Calculated properties

crystal  space group  system  experiment  method  remark  formation enthalpy [eV/atom]
VTiO₄  P2₁, monoclinic  -  -  WC  -  -2.84
ZnMg₃S₃Se  Amm2, orthorhombic  -  -  MACE-MPA-0+D3(BJ) (machine-learned potential)  -  -1.28
GaNiTi  P-62m, hexagonal  -  -  PW91  doubtful: it includes the strain energy of another functional's geometry  -0.53
SnAgLi₂  F-43m, cubic  -  -  r²SCAN+rVV10  doubtful: it includes the strain energy of another functional's geometry  -0.37
CoPtGe2  Pmn21  -  -  MACE-MPA-0 (machine-learned potential)  -  -0.34
α-WB  I41/amd  -  formation enthalpy = -66.1 kJ/mol, or -0.343 eV/atom (tetragonal, 298 K)  rev-vdW-DF2  doubtful: it includes the strain energy of another functional's geometry  -0.38
NbZrTa₂HfC₅  Imm2, orthorhombic  -  -  DFT-PBEsol  -  -0.81
Pb3Sn2Se3S2  Cm  -  -  PET-OMat-S (machine-learned potential)  -  -0.50
hafnium tetrachloride  P2/c, monoclinic  -  formation enthalpy = -991.6 kJ/mol  PET-OMat-S+D3(BJ) (machine-learned potential)  -  -2.14
Zn₃MgSSeTe₂  Pm, monoclinic  -  -  AM05  -  -0.56
BaPbSn2F8  C2/m  sheet, 1 layer  -  DFT (LDA)  doubtful: it includes the strain energy of another functional's geometry  -2.75
Sn₄S₅Se₃  Cm, monoclinic  isolated sheet, 1 layer thick  -  optB88-vdW  doubtful: it includes the strain energy of another functional's geometry  -0.29